Computed values

When zinc sulphide(1 1 0) (F4̄3m, No. 216) (19.1 Å thick slab, relaxed (1×1) surface cell, cleaved between planes 1.91 Å apart, both surfaces terminated by Zn and S, topmost S atom) is calculated with r2SCAN meta-GGA, the atomic displacement along the outward surface normal from the bulk-truncated position is 0.12 Å, the magnitude of the lateral shift from the unrelaxed bulk position is 0.08 Å, the q_Bader is -0.88 e and the minimum S-Zn distance is 2.253 Å.

When an interstitial O2 molecule in amorphous InGaZnO4 (cooled at 3 K/ps) (at a site beside a void where it rests at charge 0 as a triplet O2 molecule, with O bonded to no metal, and O bonded to no metal) is calculated with HSE06 hybrid DFT (remark: a learned potential made the glass; not checked against measurements, and a related check on crystals missed; one site in one model), the effective correlation energy U_eff is 0.30 eV.